Computed values

Task: estimate the r2SCAN result for monoclinic GaAgSe2O8 in C2/m, #12 (biaxially strained by -2% in the (001) plane).
Answer: longest distance from Se to its first shell of neighbours 1.663 Å and strain normal to the (001) plane 1.621 %

Task: estimate the HSE06 result for monoclinic ZnBe3SeTe3 in Pm, #6 (biaxially strained by -1% in the (100) plane).
Answer: longest distance from Se to its first shell of neighbours 2.440 Å and strain normal to the (100) plane 0.476 %

Task: estimate the HSE06 result for monoclinic CdCu2SiSeTe3 in Cm, #8 (under uniaxial strain of -3% in the [100] direction).
Answer: longest distance from Se to its first shell of neighbours 2.681 Å and mean transverse strain 0.929 %

Q: What does r2SCAN give for Sc3Sb2Se in Immm (-1.2% uniaxial strain along [100])?
A: The longest distance from Se to its first shell of neighbours is 2.888 Å and the mean transverse strain is 0.335 %.

Task: estimate the r2SCAN result for orthorhombic ZnHg2SeTe2 in Imm2, #44 (under uniaxial strain of -1.2% in the [100] direction).
Answer: longest distance from Se to its first shell of neighbours 2.702 Å and mean transverse strain 0.394 %

Task: estimate the r2SCAN result for monoclinic HgSb2Se2Cl2 in C2/m, #12 (biaxially strained by +1.6% in the (001) plane).
Answer: longest distance from Se to its first shell of neighbours 2.801 Å and strain normal to the (001) plane -1.576 %

Task: estimate the HSE06 result for monoclinic ordered Sr0.75Ca0.25Se2 in P2, #3 (under uniaxial strain of +2.4% in the [001] direction).
Answer: longest distance from Se to its first shell of neighbours 2.413 Å and mean transverse strain -1.035 %

Task: estimate the HSE06 result for orthorhombic CdCu2SiSe4 in Pmn2_1, #31.
Answer: longest distance from Se to its first shell of neighbours 2.686 Å

Task: estimate the r2SCAN result for monoclinic Ta2Se3 in P2_1/m, #11 (biaxially strained by -1% in the (010) plane).
Answer: longest distance from Se to its first shell of neighbours 3.015 Å and strain normal to the (010) plane 0.734 %

Q: What does rev-vdW-DF2 give for monoclinic TeSe2 in C2/m, #12 (biaxially strained by -3% in the (100) plane)?
A: The longest distance from Se to its first shell of neighbours is 2.412 Å.

Q: What does r2SCAN give for ZnCdSSe in Cm (at 0.5 GPa)?
A: The longest distance from Se to its first shell of neighbours is 2.651 Å and the change in volume is -0.775 %.

Q: What does HSE06+D3 give for monoclinic Se2S in C2, #5 (biaxially strained by -0.5% in the (010) plane)?
A: The longest distance from Se to its first shell of neighbours is 2.345 Å.

Q: What does r2SCAN give for BaYCuSe3 in Cmcm (-3% biaxial strain in the (001) plane)?
A: The longest distance from Se to its first shell of neighbours is 2.847 Å and the strain normal to the (001) plane is 1.557 %.

Q: What does r2SCAN give for Mg5SSe4 in Immm (+1.2% uniaxial strain along [010])?
A: The longest distance from Se to its first shell of neighbours is 2.744 Å and the mean transverse strain is -0.268 %.

Task: estimate the r2SCAN+rVV10 result for Ge2TeSe4S2 in C2 (-1% uniaxial strain along [010]).
Answer: longest distance from Se to its first shell of neighbours 2.772 Å and mean transverse strain 0.325 %

Task: estimate the r2SCAN result for orthorhombic TiAgNaRb2Se4 in C222, #21 (under 4 GPa pressure).
Answer: longest distance from Se to its first shell of neighbours 2.690 Å and change in volume -14.02 %

Q: What does r2SCAN give for orthorhombic Sr2GeSe4 in Ama2, #40 (biaxially strained by -0.75% in the (001) plane)?
A: The longest distance from Se to its first shell of neighbours is 2.377 Å and the strain normal to the (001) plane is 0.501 %.

Q: What does r2SCAN+rVV10 give for α-SnSe?
A: The longest distance from Se to its first shell of neighbours is 2.771 Å.

Task: estimate the HSE06 result for monoclinic ordered Mg0.75Zn0.25Se0.25Te0.75 in Cm, #8 (biaxially strained by -1.5% in the (100) plane).
Answer: longest distance from Se to its first shell of neighbours 2.615 Å and strain normal to the (100) plane 1.095 %

Q: What does rVV10 give for monoclinic TaSn2Se4Te2 in C2/m, #12 (biaxially strained by +1% in the (001) plane)?
A: The longest distance from Se to its first shell of neighbours is 2.870 Å and the strain normal to the (001) plane is -1.083 %.

Q: What does r2SCAN give for Te2SeSO8 in Cm (+2% biaxial strain in the (010) plane)?
A: The longest distance from Se to its first shell of neighbours is 1.721 Å and the strain normal to the (010) plane is -0.172 %.

Task: estimate the HSE06 result for monoclinic HgCu2SiSeS2Te in Cm, #8 (under uniaxial strain of -0.5% in the [100] direction).
Answer: longest distance from Se to its first shell of neighbours 2.605 Å and mean transverse strain 0.133 %

Task: estimate the r2SCAN result for monoclinic ordered Cd0.5Hg0.5Se0.5Te0.5 in Pm, #6 (under uniaxial strain of +0.8% in the [001] direction).
Answer: longest distance from Se to its first shell of neighbours 2.735 Å and mean transverse strain -0.285 %

Task: estimate the r2SCAN+D3(BJ) result for orthorhombic InSbSe3 in Cmc2_1, #36 (under uniaxial strain of -1.5% in the [100] direction).
Answer: longest distance from Se to its first shell of neighbours 3.084 Å and mean transverse strain 0.625 %